According to HSE06 on r2SCAN geometries, an In atom (neighbours O at 2.12, 2.12, 2.13, 2.14 and 2.22 Å; nearest metal Zn at 3.12 Å; 5.06 Å from the defect) at an O vacancy holding one H (charge 0; as H on metal; the missing O was bonded to 2 In, 1 Ga and 1 Zn; nearest metals In at 1.9 Å, In at 2.1 Å, Zn at 2.2 Å, Ga at 3.3 Å and Ga at 3.4 Å) in amorphous InGaZnO4 (remark: not checked against measurements; a learned potential made the glass; it may ionize in a larger cell; this method's Ga and In couplings were 30 to 70% too small in two measured radicals; the isotropic part lacks core polarization; this form is never the stable one in HSE06) has an isotropic ¹¹⁵In hyperfine coupling of 96.0 MHz, a principal ¹¹⁵In hyperfine value (smallest in size) of 95.0 MHz, a principal ¹¹⁵In hyperfine value (middle in size) of 96.0 MHz and a principal ¹¹⁵In hyperfine value (largest in size) of 97.0 MHz.